DFT results

## MgZnGaAl2 in I4mm, lead atom occupying a magnesium lattice site, 1 of 5 replaced
mBEEF results
average DOS within approximately ±0.4 eV of the Fermi level: 0.246 states/eV per atom

## Co4NiCu in P3m1, iron atom occupying a cobalt lattice site (site 4 of 8), doped with 4.17% iron
HISS results
remark: doubtful: the cell isn't fully relaxed
average DOS within approximately ±0.4 eV of the Fermi level: 0.237 states/eV per atom
spin polarization near the Fermi level: -9.86 %
net spin magnetization integrated over the cell: 55.05 μ_B
maximum local spin moment: 3.425 μ_B

## Sc5Ti3N8 in R-3m, In substituting for Sc (site 1 of 3), 20% In
mBEEF results
average DOS within approximately ±0.4 eV of the Fermi level: 0.262 states/eV per atom

## Zr5Ge3O in P-31m
GGA-PBEsol results
average DOS within approximately ±0.4 eV of the Fermi level: 0.434 states/eV per atom

## TiCu3S4 in I-42m, neutral vacant copper site (site 1 of 2), 32-site supercell
LDA results
average DOS within approximately ±0.4 eV of the Fermi level: 0.711 states/eV per atom

## Cr2GaC MAX phase, zirconium atom occupying a gallium lattice site, doped with 12.5% zirconium
LDA results
average DOS within approximately ±0.4 eV of the Fermi level: 0.873 states/eV per atom

## ordered Sn0.4Ge0.6 in Cm, neutral vacant tin site (site 4 of 4), 30-site supercell
r²SCAN results
average DOS within approximately ±0.4 eV of the Fermi level: 0.228 states/eV per atom

## TaRhNi4 in F-43m
MVS results
average DOS within approximately ±0.4 eV of the Fermi level: 1.112 states/eV per atom

## Sr2Au4Al3Ge in P-4m2, arsenic atom occupying a germanium lattice site, 1 of 4 replaced
r2SCAN-L results
average DOS within approximately ±0.4 eV of the Fermi level: 0.428 states/eV per atom

## CaNiGa6 in P4/mmm, Zn substituting for Ga (5-fold site), 1 in 24
GGA-PBEsol results
remark: doubtful: the average over energy may be far from the value at the Fermi level itself, and can even change the other way
average DOS within approximately ±0.4 eV of the Fermi level: 0.278 states/eV per atom

## Pt2CuZn in P4/mmm, Cd substituting for Zn, 1 in 8
HSE06 results
remark: doubtful: the average over energy may be far from the value at the Fermi level itself, and can even change the other way
average DOS within approximately ±0.4 eV of the Fermi level: 0.288 states/eV per atom

## SiTe in R-3m
HSE06 results
remark: doubtful
average DOS within approximately ±0.4 eV of the Fermi level: 0.202 states/eV per atom

## Nb3NiSe6 in P6322, Ga substituting for Ni, 1 in 4
r²SCAN results
remark: not the ground state
average DOS within approximately ±0.4 eV of the Fermi level: 0.493 states/eV per atom
spin polarization near the Fermi level: 6.85 %
net spin magnetization integrated over the cell: 4.562 μ_B
maximum local spin moment: 1.139 μ_B

## RuCu8Al3 in P3m1, neutral Al vacancy (next to 13 Cu and 1 Ru), 48-atom cell
HSEsol results
average DOS within approximately ±0.4 eV of the Fermi level: 0.256 states/eV per atom

## MgScTiS4 in Imma
GGA-PBEsol results
average DOS within approximately ±0.4 eV of the Fermi level: 0.481 states/eV per atom
spin polarization near the Fermi level: 43.22 %
maximum local spin moment: 0.551 μ_B

## CrIr8 in I4/mmm, Au substituting for Ir (next to 1 Cr and 11 Ir), 1 in 24
r2SCAN+rVV10+SOC results
average DOS within approximately ±0.4 eV of the Fermi level: 0.813 states/eV per atom